Simulation summary

According to PET-OMAD-S (machine-learned potential), Cu₂In₂SiGeSe₈ (space group C2, #5) has a ΔEf of -0.38 eV/atom.
According to PBEsol+D3(BJ), CsK₂Li₃Se₃O₁₂ (space group Imm2, #44) (remark: doubtful: it includes the strain energy of another functional's geometry) has a ΔEf of -1.48 eV/atom.
According to LDA, Li₂BaCaP₂ (space group P-3m1, #164) (remark: doubtful: it includes the strain energy of another functional's geometry) has a ΔEf of -1.03 eV/atom.
According to PET-OMat-S (machine-learned potential), Sc₃Ni₃Li₂ZnAl₃ (space group Imm2, #44) has a ΔEf of -0.47 eV/atom.